Calculated properties

[DFT (r2SCAN)] Ni2MnTe3 (space group P21/m): density ρ = 6.58 g/cm³, energy above the convex hull of competing phases = 47 meV per atom, atomisation energy per atom = 3.51 eV/atom, electronic density of states at the Fermi level N(E_F) = 0.64 per eV per atom
[DFT (r2SCAN)] Ba₂NiH₅ (space group I4mm, #107): density ρ = 4.59 g/cm³, energy above the convex hull of competing phases = 1 meV per atom, atomisation energy per atom = 3.08 eV/atom
[DFT (r2SCAN)] LaAc3 (space group P63/mmc): density ρ = 7.61 g/cm³, energy above the convex hull of competing phases = 23 meV per atom, atomisation energy per atom = 3.62 eV/atom, electronic density of states at the Fermi level N(E_F) = 1.68 per eV per atom
[r2SCAN+U] Sr₄NiTaO₈ (space group Cmmm, #65): density ρ = 6.18 g/cm³, energy above the convex hull of competing phases = -13 meV per atom
[r2SCAN+rVV10] Mg₂ZnO₃ (space group Imm2, #44): density ρ = 3.82 g/cm³, energy above the convex hull of competing phases = 109 meV per atom, atomisation energy per atom = 4.77 eV/atom
[DFT (r2SCAN)] ZrTi₂Ni (space group Cmcm, #63): density ρ = 6.03 g/cm³, energy above the convex hull of competing phases = 15 meV per atom, atomisation energy per atom = 5.13 eV/atom, electronic density of states at the Fermi level N(E_F) = 0.65 per eV per atom
[DFT (r2SCAN)] Sc₆SbSe₅ (space group C2/m, #12): density ρ = 5.13 g/cm³, energy above the convex hull of competing phases = 41 meV per atom, atomisation energy per atom = 4.96 eV/atom, electronic density of states at the Fermi level N(E_F) = 0.55 per eV per atom
[r2SCAN+U] Ni2O(SO4) (space group I41/amd): density ρ = 4.36 g/cm³, energy above the convex hull of competing phases = 73 meV per atom
[DFT (r2SCAN)] rutile osmium dioxide: density ρ = 11.59 g/cm³, energy above the convex hull of competing phases = -33 meV per atom, atomisation energy per atom = 5.65 eV/atom, electronic density of states at the Fermi level N(E_F) = 0.35 per eV per atom [experiment: density 11.37 g/cm³ (single crystal), cohesive energy 5.47 eV per atom (heats of formation)]
[DFT (r2SCAN)] Sr4Ru2O9 (space group P321): density ρ = 5.30 g/cm³, energy above the convex hull of competing phases = -50 meV per atom, atomisation energy per atom = 5.34 eV/atom
[DFT (r2SCAN)] Ca₂NdFeO₆ (space group Pc, #7): density ρ = 5.09 g/cm³, energy above the convex hull of competing phases = 1 meV per atom
[DFT (r2SCAN)] NaMgAs (space group P4/nmm, #129): density ρ = 2.96 g/cm³, energy above the convex hull of competing phases = -96 meV per atom, atomisation energy per atom = 2.68 eV/atom
[r2SCAN+U] β-nickel(II) oxalate: density ρ = 3.54 g/cm³, energy above the convex hull of competing phases = 88 meV per atom
[DFT (r2SCAN)] BaSi2B2O8 (space group Pnma): density ρ = 3.75 g/cm³, energy above the convex hull of competing phases = -14 meV per atom, atomisation energy per atom = 6.57 eV/atom
[DFT (r2SCAN)] TbMn2Ge2 (space group I4/mmm): density ρ = 7.59 g/cm³, energy above the convex hull of competing phases = -47 meV per atom, electronic density of states at the Fermi level N(E_F) = 0.49 per eV per atom
[DFT (r2SCAN)] Y₂RhGa₃ (space group Cm, #8): density ρ = 6.89 g/cm³, energy above the convex hull of competing phases = 37 meV per atom, atomisation energy per atom = 4.53 eV/atom, electronic density of states at the Fermi level N(E_F) = 0.58 per eV per atom